First-principles data

With r2SCAN, we obtain for Ag₄SnF₁₀ (#87) a F 2p orbital occupancy per atom of 5.6 and a mean energy of the filled fluorine 2p states measured from the Fermi level of -4.05 eV.

Calculations on Ti2Rh2Cu2InAl (P-4m2) with r2SCAN yield a C11 of 255 GPa, a C12 of 96.2 GPa, a C13 of 155 GPa, a C33 of 195 GPa, a C44 of 75.6 GPa and a C66 of 32.2 GPa.

With r2SCAN, we obtain for NdMnGeH (#129) a CIELAB lightness of 75, an a* of -2, a b* coordinate in CIELAB colour space of 1 and a CIELAB chroma of 3.

Calculations on (NH₄)₂TiF₆ (#164) with r2SCAN+rVV10 yield an effective mass of electrons of 30.00 m0.

With r2SCAN, we obtain for Sc₂Nb₂C₃ (#12) (remark: metallic, and in good metals electrons carry most of the heat) a K/μ of 1.36, a longitudinal sound velocity of 7.78 km/s, a shear-wave speed c_s of 4.75 km/s, a Debye velocity of 5.24 km/s, a θ_Debye of 653 K and an amorphous limit of the lattice thermal conductivity of 1.7 W/(m K).

With r2SCAN, we obtain for LaNiGa₃ (#119) a Ga–Ga nearest-neighbor distance of 2.49 angstrom, a Ni–Ga nearest-neighbor distance of 2.49 angstrom and a La–Ga nearest-neighbor distance of 3.25 angstrom.

Calculations on La3PtAu2 (Immm) with r2SCAN yield a g(E_F) of 0.61 per eV per atom.

With r2SCAN, we obtain for Ni₃RhAl₄ (#123) a reflectivity (450 nm) of 41 %, a reflectivity (550 nm) of 38 %, a reflectivity (633 nm) of 44 % and a reflectivity (650 nm) of 48 %.

Calculations on Ra₂ZnN₂ (#139) with r2SCAN shifted to the HSE06 gap yield a long-wavelength index of refraction of 2.47, a high-frequency dielectric constant of 6.11, a refractive index at 589 nm of 2.74, a birefringence in the long-wavelength limit of 0.547, a refractive-index anisotropy at 589 nm of 0.340 and an optical absorption edge at 1 μm⁻¹ (direct transitions only) of 1.56 eV.

Calculations on Ba3OsN3 (P63/m) with r2SCAN yield a magnitude of e²qQ/h at the N site of 0.574 MHz and a highest N NQR frequency of 0.490 MHz.

With r2SCAN, we obtain for Ir₄ZnAl₃ (#166) (remark: metallic, and in good metals electrons carry most of the heat) a K/μ of 1.85, a longitudinal sound velocity of 5.49 km/s, a shear-wave speed c_s of 3.08 km/s, a Debye velocity of 3.43 km/s, a θ_Debye of 430 K and an amorphous limit of the lattice thermal conductivity of 1.1 W/(m K).

With r2SCAN, we obtain for the 193Ir Mössbauer spectrum of MoIrPt (Imm2) an Ir IS vs. Ir metal of 0.42 mm/s.